Crystal & Space group & Case & Functional & Isomer shift against InSb (Sb) [mm/s] & Quadrupole coupling (Sb) [mm/s] & Field gradient Vzz (Sb) [×10²¹ V/m²] & Field gradient's asymmetry (Sb) \\
\hline
Tl$_3$DySb$_2$S$_6$ & #12 & 121Sb Mössbauer spectroscopy & r2SCAN+rVV10 & -8.53 & 0.35 & -0.80 & 0.10 \\
Y4ZnSb & F-43m & 121Sb Mössbauer spectrum & DFT (r2SCAN) & 1.40 & 5.43 & -12.4 & 0.00 \\
Sc$_{10}$Ga$_3$Sb$_3$ & #189 & 121Sb Mössbauer spectroscopy & DFT (r2SCAN) & 1.68 & -4.83 & 11.0 & 0.14 \\
Mg$_8$Sb & #139 & 121Sb Mössbauer spectroscopy & DFT (r2SCAN) & -1.05 & 2.96 & -6.76 & 0.00 \\
InTiSbO$_6$ & #163 & 121Sb Mössbauer spectroscopy & DFT (r2SCAN) & 8.24 & -1.52 & 3.48 & 0.00 \\
AcSbOSe$_2$ & #129 & 121Sb Mössbauer spectroscopy & r2SCAN+rVV10 & -5.79 & 8.24 & -18.8 & 0.00 \\
Na$_3$Bi$_2$SbS$_6$ & #12 & 121Sb Mössbauer spectroscopy & DFT (r2SCAN) & -9.20 & -0.60 & 1.38 & 0.48 \\
La$_4$SnSbTe$_2$ & #10 & 121Sb Mössbauer spectroscopy & r2SCAN+rVV10 & 1.18 & -0.95 & 2.18 & 0.55 \\
K$_2$USb$_2$S$_6$ & #12 & 121Sb Mössbauer spectroscopy & r2SCAN+rVV10 & -8.74 & 1.26 & -2.87 & 0.84 \\
Ca$_8$SbAs$_5$ & #82 & 121Sb Mössbauer spectroscopy & r2SCAN+rVV10 & 0.75 & -2.53 & 5.76 & 0.00 \\
MgMnSb2S4Br2 & C2/m & 121Sb Mössbauer spectrum & r2SCAN+rVV10 & -6.40 & 9.17 & -20.9 & 0.09 \\
Sc$_3$SbTe$_2$ & #15 & 121Sb Mössbauer spectroscopy & r2SCAN+rVV10 & 1.68 & 0.78 & -1.77 & 0.24 \\